amorphous oxide of In and Ga in the atomic ratio 1:2, In atom (bonded to 6 O; to 5 O without the defect; 3.21 Å from the defect) at an O vacancy (charge 0; the missing O was bonded to 3 Ga; nearest metals Ga at 1.4 Å, Ga at 1.6 Å, Ga at 2.3 Å, In at 3.2 Å and In at 3.7 Å) by r²SCAN (remark: such values missed their lab check, which had only other elements; a learned potential made the glass; includes a lasting rearrangement of the glass) => quadrupole coupling C_Q of ¹¹⁵In -275 MHz, field-gradient asymmetry η 0.86
gaseous BCl2(NC4H8)⁻, doublet, anion of: dichloro(pyrrolidino)borane by ωB97X-D3(BJ) (remark: the ion is at best metastable) => zero-point energy 3.407 eV
GaN(10-10), with one F on each top Ga and one H on each top N, surface N atom (bonded to 3 Ga; accepting an H bond from N; 1.6 Å below the adsorbate-free surface's top heavy atom) beside reacted Hf(NMe2)4 (turned into C8H25HfN4 (with H from the slab, on F)), coverage 1.01 per nm² by r2SCAN+rVV10 (remark: other products may be lower) => bond length N-Ga 1.87 Å, hydrogen-bond length from H to its acceptor (accepted from N) 2.06 Å
bulk InSb (F-43m) in which 3.12% of the indium sites are occupied by tin (impurity density 4.5×10²⁰ cm⁻³), periodic array of neutral dopants, at the undoped r2SCAN+rVV10 lattice, no spin-orbit coupling by LAK on r2SCAN geometries (remark: not checked against measurements; the Fermi level is uncertain; the sampled k-points may miss some valleys) => Fermi level above the conduction band edge 0.896 eV
titanium carbide TiC [Fm-3m, no. 225], vacancy-mediated Rh diffusion, on Ti's site, paired with a vacancy of Ti by PBEsol on r2SCAN geometries (remark: not checked against measurements) => solute-vacancy binding energy (positive if they attract) 0.91 eV
β-Si₃N₄(0001) slab with 6.0 NH₂ and 6.0 NH surface sites per nm², reaction N-Al(NH2)(OiPr)* + NH3 → N-Al(NH2)2* + iPrOH (co-reactant's ligand exchange; following N-H* + AlMe2(OiPr) → N-AlMe(OiPr)* + CH4 and then N-AlMe(OiPr)* + NH3 → N-Al(NH2)(OiPr)* + CH4; the grafted Al is bonded to one N and two NH2 of the surface), 1.50 nm² cell by HSE06-D3(BJ)//r2SCAN+rVV10 with a ωB97M-V cluster correction (remark: not checked against measurements; includes a rearrangement of the surface; other bonds change too) => adsorption energy before reaction (negative if bound) -0.48 eV
bare θ-TaN(0001), ending in Ta, surface Ta atom (bonded to 3 N, and to 2 O of the adsorbate; level with the adsorbate-free surface's top heavy atom; one of 3 alike) beside reacted RuO4 (split into Ru (on Ta) and 4 × O (on Ta)), coverage 1.12 per nm² by RPBE ΔSCF on r2SCAN+rVV10 geometries (remark: its lab check passed, but had no case like this; the surface is metastable, as it has a lower form; its calibration, in a metal, may not carry over; other products may be lower) => core-level Ta 4f7/2 binding energy (from the Fermi level, calibrated to one measured line) 23.19 eV
reaction Si(CH3)3(OCH(CH2N(CH3)2)(CH3))* → Si(CH3)2(OCH(CH2N(CH3)2)(CH3))* + CH3* on Ni(111) by r2SCAN+rVV10//rev-vdW-DF2 (remark: not checked against measurements) => reaction energy (each species adsorbed separately) -0.67 eV
amorphous SiO₂ containing one OH for every six silicon atoms (simulated as Si₃₆O₇₅H₆), reaction Si-O + H2S → Si-SH + H-O of one molecule with one Si-O bond, at one 1.61 Å bond picked as typical, with the attacked Si bonded to 4 O, and the leaving O to 2 Si at an angle of 156° to the bond by r2SCAN+rVV10 (remark: not checked against measurements; the glass is a bond-switching model) => energy of the molecule beside the bond before it reacts (relative to the free gas and the empty glass) -0.22 eV
Nb2N [P-31m], Na migration by the vacancy mechanism, on Nb's site, paired with a vacancy of Nb, rich limits set by the pure elements or spontaneous vacancies, ignoring other compounds by r²SCAN (remark: this method missed its lab check; diffusion in real samples may be far faster) => activation energy of diffusion with equilibrium vacancies (Nb-rich) 6.18 eV, activation energy of diffusion with equilibrium vacancies (N-rich) 4.60 eV
hydrolytic cleavage of the aluminum–nitrogen bond of the AlN model compound AlF₂(H₂O)-NHAl(OH)₂(H₂O) by H2O in an aqueous medium, 3 further explicit waters, in pure water, hydrolysis by PBE0-D3(BJ)/SMD//B3LYP-D4 (remark: this method missed its lab check; includes the metal's uptake of water; the metal may hold too few waters; forms with a further bridge, which can be much lower, were left out) => Gibbs energy of the reactant complex relative to the separated reactants (25 °C) -13.7 kJ/mol, Gibbs energy of the transition state relative to the separated reactants (Al-N breaks, 25 °C) 35.2 kJ/mol, Gibbs energy of the product complex relative to the separated reactants (25 °C) -44.5 kJ/mol
gas-phase protolysis Pt(MeCp)(CH3)3 + CH3C(O)OH → Pt(CH3C(O)O)(MeCp)(CH3)2 + CH4 by transition-state theory with Eckart tunneling on PW6B95-D3(BJ)//ωB97X-D3(BJ) (remark: the same calculation in ωB97M-V missed its lab check on rates) => log10 of the rate constant in cm³ molecule⁻¹ s⁻¹ (100 °C, high-pressure limit) -32.7, log10 of the rate constant in cm³ molecule⁻¹ s⁻¹ (200 °C, high-pressure limit) -29.2, log10 of the rate constant in cm³ molecule⁻¹ s⁻¹ (300 °C, high-pressure limit) -26.8, log10 of the rate constant in cm³ molecule⁻¹ s⁻¹ (400 °C, high-pressure limit) -25.1
the gas-phase ligand exchange TiHCpCl2 + AlH3 → TiH2CpCl + AlH2Cl by PW6B95-D3(BJ)//ωB97X-D3(BJ) (remark: not checked against measurements) => reaction enthalpy at 298 K 31.0 kJ/mol
solid BiGa(tBu)3(Et)3, molecular crystal, space group P21/c, 4 formula units per primitive cell by rev-vdW-DF2 (remark: this method missed its lab check on differences between like compounds; this functional's sublimation energies depend on the pseudopotentials) => static sublimation energy (no vibrations) 123.4 kJ/mol, sublimation enthalpy at 298 K (estimated as the static energy minus 2RT) 118.4 kJ/mol, energy to separate the crystal into unrelaxed molecules 125.7 kJ/mol, energy change of a free molecule on relaxing from its shape in the crystal -2.3 kJ/mol
clean niobium (110) surface, ordered monolayer of the phosphonic acid C12H27O3P (R-PO(OH)2 → RPO3H* + ½ H2, R = dodecyl), 4.34 molecules per nm², 1 per cell by BEEF-vdW on rev-vdW-DF2 geometries (remark: not checked against measurements) => reaction energy per molecule (from the uncoated surface and the gas, negative if favourable) -3.43 eV, work function of the uncoated surface 4.68 eV
intermetallic NiAl [Pm-3m, no. 221], Sn randomly substituted for Al, 6.1 per 100 lattice sites, or 12% of the Al sites by PBEsol => density of states at the Fermi level 0.38 states/(eV atom)
bare GaAs(110), O atom (bonded to C) of intact adsorbed CO, coverage 0.74 per nm² by HSE06 ΔSCF on r2SCAN+rVV10 geometries (remark: its lab check passed, but had no case like this; less sure, as electrons probably drifted into a level that the hole pulls down) => core-level O 1s binding energy (from the vacuum level of the adsorbate-free surface, calibrated to one measured line) 539.50 eV
ferroelectric o-phase (Pca21) Hf₀.₅Zr₀.₅O₂ (001) layer between two grounded W (110) contacts, 8 cation planes thick, ordered alloy, bcc W strained to fit the film, abrupt single-domain model, polarization counted from cubic fluorite, with Sr in place of all the outermost cations and 1 O removed for each outermost cation at its top interface, polarized toward the top interface by RPBE on r2SCAN+rVV10 geometries (remark: not checked against measurements; the film became distorted at an interface) => shift of the top interface's electron barrier from the stoichiometric interface's 0.58 eV
isolated Rh adatom at the A-type step (square microfacet) of Pd(111) by transition-state theory on PBEsol (remark: the same calculation in r2SCAN+rVV10 missed its lab check on barriers; the adatom is metastable, as it's lower once it enters or rearranges the surface; the prefactor is assumed, and may be tenfold off) => rate per path of descending the step by exchange (25 °C) 1.1e+10 s⁻¹, rate per path of descending the step by exchange (100 °C) 3.2e+10 s⁻¹, rate per path of descending the step by exchange (250 °C) 1.1e+11 s⁻¹
α-In₂Se₃-type monolayer of In₂S₂Se (S-In-S-In-Se from the bottom), the polar form is the one with its fourfold metal below, in the reversed form with its fourfold metal above, on the polar form's lattice by r2SCAN+rVV10 (remark: not checked against measurements) => energy relative to the polar form -1.00 meV per 5-atom cell, electrostatic potential step (vacuum above minus below) 1.727 V
amorphous In-Ga-Zn oxide (In:Ga:Zn = 2:3:1), In atom (bonded to 6 O; 3.80 Å from the defect) at an O vacancy holding one H (charge -1; as H on metal; the missing O was bonded to 1 In and 2 Ga; nearest metals In at 1.8 Å, Ga at 1.8 Å, Ga at 2.4 Å, Zn at 2.8 Å and In at 2.9 Å) by r²SCAN (remark: such values missed their lab check, which had only other elements; a learned potential made the glass; metals trap two of the electrons, and in HSE06 such forms are almost never as stable as charge +1) => quadrupole coupling C_Q of ¹¹⁵In -256 MHz, field-gradient asymmetry η 0.36
gaseous GaO(OH), name: hydroxooxogallium by G0W0@ωB97X-D3(BJ)//ωB97X-D3(BJ) (remark: not checked against measurements) => binding energy of occupied level 8 (counted from the highest, with levels of like energy grouped) 28.7 eV, binding energy of occupied level 9 (counted from the highest, with levels of like energy grouped) 32.3 eV
Mo [Im-3m, no. 229], periodically ordered alloy containing 1 Re_Mo per 16 Mo lattice sites, neutral Mo15Re cell of symmetry Pm-3m, in tension along [100], other stresses relaxed by RPBE => true tensile stress (at 12.5% tensile strain) 26.2 GPa, true tensile stress (at 13.8% tensile strain) 25.4 GPa, true tensile stress (at 15% tensile strain) 23.3 GPa
amorphous In-Ga-Zn oxide (In:Ga:Zn = 2:1:2), O atom (bonded to 2 In and 1 Zn; 2.99 Å from the defect) at an O vacancy holding two H (charge 0; as two H on metals; the missing O was bonded to 1 In, 1 Ga and 1 Zn; nearest metals Ga at 1.7 Å, Zn at 2.1 Å, In at 2.2 Å, Zn at 3.4 Å and Ga at 3.5 Å) by LAK on r2SCAN geometries (remark: such values missed their lab check; a learned potential made the glass) => quadrupole coupling C_Q of ¹⁷O 5.17 MHz
bare Ag(111), ordered monolayer of the phosphonic acid C4H11O3P (R-PO(OH)2 → RPO3* + H2, R = butyl), 3.97 molecules per nm², 2 per cell by optB88-vdW on rev-vdW-DF2 geometries (remark: not checked against measurements; noisy by about 0.05 eV) => work function of the uncoated surface 4.81 eV
Ge(111), with one H on each top Ge atom, etch step (*Ge)SiHCl2 + H(g) → *Ge• + SiH2Cl2(g) (H• breaking the last Si-Ge back bond, from the Si side), 1.25 nm² cell by HSE06-D3(BJ)//r2SCAN+rVV10 (remark: this method missed its lab check on barriers; any barrier to the etchant's arrival is left out; its electronic state is in doubt; semilocal DFT tends to lower or remove radicals' barriers; the saddle covers only a later part of the step) => activation barrier (from the start of the path) 0.25 eV, transition-state energy (relative to the separated reactants) -0.47 eV, overall barrier (largest rise from any state to a later one, desorption included) 0.37 eV
amorphous In-Ga-Zn oxide (In:Ga:Zn = 5:1:3), O atom (bonded to 2 In and 1 Zn; to 3 In and 1 Zn without the defect; 3.44 Å from the defect) at an O vacancy (charge +2; the missing O was bonded to 3 In and 1 Zn; nearest metals Zn at 2.1 Å, In at 2.5 Å, In at 2.6 Å, In at 2.8 Å and Zn at 3.1 Å) by LAK on r2SCAN geometries (remark: such values missed their lab check; a learned potential made the glass; includes a lasting rearrangement of the glass) => quadrupole coupling C_Q of ¹⁷O 4.10 MHz
β-Ga₂O₃, (Gaᵢ–N_O) defect complex, charge +1, spin 1/2, on the O site with 3 Ga at a mean 1.87 Å, about Cs symmetry, nucleus: O with 4 Ga at 1.95 to 2.06 Å, 1.95 Å from the atom with the most spin, mean of 2 alike by PBEsol on HSE06 geometries (remark: this charge is never the stable one) => isotropic ¹⁷O hyperfine coupling a -70.6 MHz, axial ¹⁷O hyperfine coupling b (A∥ = a + 2b) -8.89 MHz, quadrupole coupling eQVzz/h of ¹⁷O -0.93 MHz, net spin on the atom (in its Voronoi cell) 0.064 electrons
gaseous Hf(NMe2)3(OEt), name: tris(dimethylamido)(ethoxo)hafnium by binary-encounter-Bethe (BEB) theory on G0W0 levels//ωB97X-D3(BJ) (remark: not checked against measurements) => total electron-impact ionization cross section at 50 eV 37.3 Å², total electron-impact ionization cross section at 70 eV 39.4 Å², total electron-impact ionization cross section at 100 eV 38.3 Å², total electron-impact ionization cross section at 200 eV 30.4 Å², total electron-impact ionization cross section at 500 eV 17.8 Å², total electron-impact ionization cross section at 1000 eV 10.8 Å²
ZrO₂(-111) (monoclinic, hydroxylated, bridging OH at 4.5 nm⁻²), C atom (bonded to 3 H and C; one of 2 alike) of intact adsorbed AlMe2(OiPr), coverage 0.75 per nm² by PBEsol ΔSCF on r2SCAN+rVV10 geometries (remark: not checked against measurements; a bond of the surface opens) => core-level C 1s binding-energy shift (relative to C bonded to 3 H and C in gaseous AlMe2(OiPr)) -1.05 eV
hydroxylated monoclinic HfO₂(-111) with terminal and bridging OH densities of 2.3 and 2.3 nm⁻² respectively, band of the torsion of OH bonded to Hf (mixed with the Hf-O stretch of OH bonded to Hf; one mode per cell) at the reacting site before the step O-H* + AlEt3 → O-AlEt2* + C2H6, 1.3 nm² cell by rev-vdW-DF2 (remark: not checked against measurements) => infrared intensity (per cell, field normal to the surface) 44 km/mol
gas-phase ligand exchange via proton transfer MoF₅ + HN(CH₃)₂ → Mo(N(CH₃)₂)F₄ + HF by PW6B95-D3(BJ)//ωB97X-D3(BJ) (remark: the same calculation in ωB97M-V missed its lab check on transition metals' reaction enthalpies) => reaction enthalpy at 298 K -56.4 kJ/mol